Computed values

AlSb (space group #216), Pt at an interstitial site (Pt_i) | r²SCAN+rVV10 | Q_Bader(Pt), q = 0 -1.51 e | Q_Bader(Pt), q = -2 -2.27 e
interstitial H in amorphous In-Sn oxide (In:Sn = 9:1) | DD-PBE0 (remark: a learned potential made the glass; leaves out levels buried in the valence band) | site-to-site standard deviation of the filled Kohn-Sham H level, q = -1 0.22 eV
diamond-cubic Ge, F-F pair (F_i–F_i), at the measured lattice, charge 0, C2h symmetry | r²SCAN (remark: the cell may be too small) | smallest bond length r(F–Ge) at the defect centre (64-site cell, one-point Brillouin-zone sampling) 1.961 Å | F–Ge bond length (2nd shortest at the defect, 64-site supercell, single k-point) 1.961 Å | total spin magnetic moment 0 μ_B
wurtzite GaN (space group #186), Li-Zn pair (Li_Ga–Zn_Ga), net spin 2 μB at charge -1 and 1 μB at charge -2 | DD-r²SCAN (remark: the pair isn't bound at some charges; such values missed their lab check) | Eem for electron capture at q = -1 (vertical, if radiative) 1.58 eV | E_opt (vertical), hole photoionization to the valence band from charge -1 2.11 eV
a-GeSe2, reaction Ge-Se + H2O → Ge-OH + H-Se of one molecule with one Ge-Se bond, at one 2.4 Å bond picked for a low product, with the attacked Ge bonded to 4 Se, and the leaving Se to 1 Se and 1 Ge at an angle of 108° to the bond | PBE0-D3(BJ) on r²SCAN+rVV10 geometries (remark: barely checked against measurements; a learned potential made the glass; probably about 0.2 eV too low, to judge by coupled cluster on molecules; a higher saddle may lie on the way) | transition-state energy relative to the gas-phase molecule and pristine glass 1.00 eV | activation energy Ea from the lowest-energy pre-reaction state at the bond 1.16 eV
amorphous indium gallium zinc oxide with an atomic ratio of In:Ga:Zn = 5:1:6, O atom (bonded to 1 In, 1 Ga and 2 Zn; 2.90 Å from the defect) at interstitial H (charge -1; as H on metal; nearest metals In at 1.8 Å, Ga at 2.2 Å, Zn at 2.6 Å, Zn at 2.7 Å and Ga at 2.9 Å) | r²SCAN (remark: not checked against measurements; a learned potential made the glass; usually not the lowest form at this charge; without the cell's charged background, about 0.2 eV higher per unit of positive charge; with the core hole its sign may differ) | initial-state O 1s binding energy relative to the average for oxygen in the defect-free film -0.02 eV | initial-state ΔBE(O 1s) vs. the same atom without the defect -0.21 eV
F interstitial in 1:2:1 (In:Ga:Zn) amorphous In-Ga-Zn oxide, at a site where it rests at charge -1 as a fluoride ion, with F bonded to Zn at 1.97 Å, Ga at 1.99 Å, Zn at 2.10 Å, Fermi level at the conduction band minimum, against ½F2 | DD-PBE0 (remark: a learned potential made the glass; not checked against measurements; one site in one model) | formation energy in charge state -1 -3.72 eV
bare rutile SnO2(110), ligand transfer O* + CF4 → O-CF3* + F*, which hands F to a top Sn atom (originally bonded to 5 O), 1.29 nm² cell | r²SCAN+rVV10 (remark: sensitive to the slab's thickness) | change in zero-point energy from the adsorbed state to the transition state -0.03 eV | ZPE(TS) − ZPE(separated reactants) -0.01 eV | ZPE correction to E_ads before reaction 0.02 eV | reaction ZPE change, ΔZPE_rxn (product minus separated reactants) 0.02 eV
β-phase Si3N4 (0001) surface with areal densities of 6.0 NH2/nm² and 6.0 NH/nm², band of the symmetric N-H stretch of weakly hydrogen-bonded NH2 bonded to Si (2 modes per cell) at the reacting site after the step Ru(dmbd)(CO)3 → Ru(dmbd)(CO)2* + CO (dmbd = 2,3-dimethylbutadiene), 1.5 nm² cell | r²SCAN+rVV10 (remark: such values missed their lab check in r2SCAN+rVV10; the product may have lower forms) | ω_harm (lowest mode of the band) 3508 cm⁻¹ | harmonic wave number of the uppermost mode in the band 3525 cm⁻¹
GaAs (space group #216), Si on Ga's site at the As core of the perfect 60° dislocation, Burgers vector 1/2⟨110⟩, line along ⟨110⟩, glide plane (111), core structure: glide set, with a 5/7 ring and a single period, one defect per 16.0 Å of line | r²SCAN (remark: this method missed its lab check in Si; includes the potential of a charged line, which depends on the cell) | binding energy to the dislocation (positive = attractive) at a Fermi level 0.16 eV above the VBM 0.52 eV | binding energy to the dislocation (positive = attractive) at a Fermi level 0.72 eV above the VBM 0.52 eV
Si2CN4 (space group #41), Ni at an interstitial site (Ni_i) | HSE06 (remark: a lower state may be missing; less sure for a partly filled d or f shell; the carriers may be the host's own; a charge may not be stable; the host's gap may be too narrow; this method missed its lab check) | (2-/3-) thermodynamic transition level above the valence band edge 5.17 eV | (2-/3-) thermodynamic transition level below the conduction band edge 0.61 eV
MoP (space group #187), Ag at an interstitial site (Ag_i) | r²SCAN (remark: not checked against measurements) | E_sol(Ag) vs. bulk Ag 7.49 eV
C (space group #227), As-Mg pair (As_C–Mg_C), charge 0, spin 1/2, about C3v symmetry, nucleus: As with 3 C at 1.83 to 1.84 Å and 1 Mg at 2.19 Å, part of the defect and with the most spin | DD-PBE0 on HSE06 geometries | CQ(⁷⁵As) -92.6 MHz | atomic spin population (Voronoi partitioning) 0.244 electrons
α-Al2O3, C-La pair (C_Al–La_Al), charge +2, spin 1/2, about C1 symmetry, nucleus: Al with 6 O at 1.84 to 1.97 Å, 3.75 Å from the atom with the most spin | DD-PBE0 on HSE06 geometries | atomic spin population (Voronoi partitioning) 0.014 electrons
(100) surface of HfF4, reaction Hf(CH3COO)4* → Hf vacancy + Hf(CH3COO)4(g) at a top Hf atom (originally bonded to 6 F), 1.52 nm² cell | r²SCAN+rVV10 (remark: not checked against measurements; a state may be metastable) | energy to desorb the etch product 4.73 eV
α-cristobalite SiO2(101) bearing 4.9 F per nm², subsequently dosed with 3.7 HF per nm², recoil ejection of OSiF2(OH) from the surface, kick along the outward normal to the group OSiF2(OH) as a whole, which has 1 O-Si bond to the surface and whose O lies 2.60 Å below the highest atom, 1.63 nm² cell at 0 K | r²SCAN | average QTAIM charge of the Si atoms directly bonded to it before the impulse 3.23 e
monoclinic HfO2 (space group P21/c), vacancy of O next to interstitial H, on the O site with 3 Hf neighbours at a mean 2.08 Å, net spin 0 μB at charge +1 and 1 μB at charge 0 | HSE06 (remark: one charge is never the lowest (negative U); the host also self-traps holes; such values missed their lab check) | full width at half maximum of the emission band at 0 K for hole capture at charge 0 0.51 eV
amorphous InZnO_x (In/Zn = 1/1), Zn atom (with a share of the trapped electrons; neighbours O at 1.93, 2.04 and 2.14 Å; nearest metal In at 2.77 Å; 3.76 Å from the defect) at interstitial H (charge -1; as a hydroxyl; nearest metals Zn at 2.5 Å, Zn at 2.7 Å, In at 2.8 Å, In at 2.8 Å and In at 3.0 Å) | HSE06 ΔSCF on r²SCAN geometries (remark: not checked against measurements; a learned potential made the glass; it may ionize in a larger cell; metals trap two of the electrons, and in HSE06 such forms are almost never as stable as charge +1; without the cell's charged background, about 0.2 eV higher per unit of positive charge) | Zn 2p core-level binding energy shift relative to the Zn average in the defect-free film 0.39 eV
cyclo-C(CH2CH2)CHCHCHCHCH–Ru adsorbed on Ru(10-15) with 13.3 O per nm² preadsorbed, 1.35 nm² cell | r²SCAN+rVV10//rev-vdW-DF2 (remark: the same calculation in rev-vdW-DF2 missed its lab check on clean surfaces; the layer rearranges into a higher form than its reference, and a lower one may exist; the search may have missed a lower arrangement of the layer) | formation energy relative to Ru(s), CH4(g) and H2(g) 8.56 eV | shift in adsorption energy vs. the clean surface (positive if weaker) 2.60 eV
SnS-type monolayer of Si2SeTe (Si and Se above, Si and Te below), relaxed from a polar start | r²SCAN (remark: not checked against measurements; the polarization's branch is taken from another method; another form is lower than the polar one) | 2D polarization (in-plane) 562 pC/m | effective charge per metal atom averaged over the polar displacement 4.8 e
OH-terminated m-ZrO2(-111) (4.5 bridging OH nm⁻²), surface Zr atom (bonded to 6 O, and to N of the adsorbate; 1.1 Å below the adsorbate-free surface's top heavy atom) beside the adsorbed product of the step O-H* + Ta(NtBu)(NEt2)3 → O-Ta(NtBu)(NEt2)2* + HNEt2, coverage 0.75 per nm² | r²SCAN+rVV10 (remark: the product may have lower forms) | shortest Zr–O bond length 2.11 Å | distance from Zr to its farthest bonded O neighbor 2.28 Å | d(Zr–N_ads) 2.25 Å
HfSiO4 (space group #141), Er substitutional on Hf (Er_Hf), in the growth that favours it most, with chemical potentials relative to the elements of -8.44 eV for Er and -9.45 eV for Hf | r²SCAN with HSE06 band edges (remark: the guest's 4f shell is frozen; not checked against measurements) | formation energy (charge +1, Fermi level at VBM) 2.46 eV | formation energy (charge -1, Fermi level at VBM) 2.98 eV | defect formation energy at mid-gap -0.65 eV
bare Al(111) surface, C atom (bonded to 2 H, O and C; one of 4 alike) of intact adsorbed Si(OEt)4, coverage 0.91 per nm² | r²SCAN on r²SCAN+rVV10 geometries (remark: the hole is probably overscreened in this small cell) | final-state Bader charge of C, including the core-hole charge -0.61 e | change in adsorbate Bader electron population from the ground state to the core-hole state (overestimates electron transfer) 0.43
amorphous Ga2O3, O atom (bonded to 3 Ga at 1.85 to 2.21 Å), defect-free, quenched sample 5 | HSE06 on r²SCAN geometries (remark: such values missed their lab check; a learned potential made the glass) | C_Q(¹⁷O) 6.97 MHz
amorphous InGaO_x (In/Ga = 3/1), O atom (bonded to 4 In at 2.19 to 2.36 Å), defect-free, quenched sample 6 | r²SCAN (remark: such values missed their lab check; a learned potential made the glass) | C_Q(¹⁷O) -2.72 MHz | asymmetry parameter η of the electric field gradient tensor 0.22
V2N (space group P-31m), B trapped at a vacancy of V | r²SCAN+rVV10 on rescaled r²SCAN geometries (remark: not checked against measurements; the lowest interstitial has a host atom off its site, which may take a high barrier to reach; in the undisturbed crystal it would dissolve less, bind to vacancies more strongly and perhaps move faster) | log₁₀(N_vac/N_host) for a trapped B fraction of 0.5 at T = 100 °C -5.7 | log₁₀(N_vac/N_host) for a trapped B fraction of 0.5 at T = 400 °C -3.6 | log₁₀(N_vac/N_host) for a trapped B fraction of 0.5 at T = 800 °C -2.6
gas-phase ligand exchange Pt(CH3)3Cp + SiH3N(CH3)2 → Pt(N(CH3)2)(CH3)2Cp + SiH3CH3 | ωB97M-V//ωB97X-D3(BJ) (remark: not checked against measurements) | singlet TS enthalpy relative to isolated reactants (T = 298 K) 180.2 kJ/mol
bare Co(0001) surface, surface Co atom (bonded to 9 Co, and to Cl and In of the adsorbate; 0.1 Å above the adsorbate-free surface's top heavy atom) beside reacted InCl3 (split into In (on Co) and 3 × Cl (on Co)), coverage 1.19 per nm² | r²SCAN ΔSCF on r²SCAN+rVV10 geometries (remark: its lab check passed, but had no case like this; its calibration, in a metal, may not carry over; other products may be lower; about the mean of a spin-split line) | Co 2p3/2 core-level binding energy relative to EF (calibrated against one experimental peak) 778.28 eV
CoCl2* dissociation to CoCl* + Cl* over Si-precovered, Si-terminated CoSi2(111) (16.1 adatoms/nm²), 1.12 nm² cell | RPBE//rev-vdW-DF2 | activation energy of the reverse reaction from the separately adsorbed products 1.04 eV | transition-state energy referenced to the vapour-phase reactant -1.46 eV | difference in gas-referenced transition-state energy between the covered and clean surfaces (covered − clean) 0.60 eV
the aqueous conversion of [Ru(C2H3O2)2(OH)(H2O)3] (octahedral, doublet, ligand bound by 2 carboxyl O) to [Ru(C2H3O2)2(OH)(H2O)] (octahedral, doublet, ligand bound by 4 carboxyl O), balanced by liquid water; ligand, in any protonation state: acetate | PBE0-D3(BJ)/SMD//B3LYP-D4 with no outer waters (remark: not checked against measurements) | standard Gibbs free energy change at 25 °C 19.7 kJ/mol
ALD surface step CH3CH2OH* + Cl* → CH3CH2O* + HCl* on Ir(111) with 7.8 nm⁻² of preadsorbed Cl, 1.03 nm² cell | rev-vdW-DF2 (remark: not checked against measurements; the layer rearranges into a higher form than its reference, and a lower one may exist; the search may have missed a lower arrangement of the layer) | reaction energy relative to isolated adsorbed species, without coadsorbate interactions 0.95 eV
amorphous InZnO_x (In/Zn = 1/5), Zn atom (bonded to 4 O; 3.56 Å from the defect) at interstitial H (charge -1; as a hydroxyl; nearest metals Zn at 2.4 Å, Zn at 2.4 Å, Zn at 2.6 Å, Zn at 2.8 Å and In at 2.9 Å) | HSE06 on r²SCAN geometries (remark: such values missed their lab check; a learned potential made the glass; it may ionize in a larger cell; metals trap two of the electrons, and in HSE06 such forms are almost never as stable as charge +1) | ⁶⁷Zn C_Q 19.3 MHz